At the HSE06 level, MgGe2O5 [Cmcm] shows a formation energy of -1.99 eV per atom.

According to r²SCAN+rVV10, Zr6C2O [P4_2/mnm] has a formation energy of -1.19 eV per atom.

According to r²SCAN, CoPt2Ni8 [C2/m] has a formation energy of -0.05 eV per atom.

At the PBEsol level, Fe2Ni9Si [P4/mmm] shows a formation energy of -0.22 eV per atom.

At the SevenNet-0 (machine-learned potential) level, MnRhPtNi [Pmmm] shows a formation energy of -0.22 eV per atom.

At the r²SCAN level, Pb2CdSSe2 [I4mm] shows a formation energy of -0.65 eV per atom.

At the PBEsol level, Fe3Pd4 [R3] shows a formation energy of 0.00 eV per atom.

At the HSE06 level, PbSn4MgSe6 [P2/m] (remark: doubtful: it includes the strain energy of another functional's geometry) shows a formation energy of -0.57 eV per atom.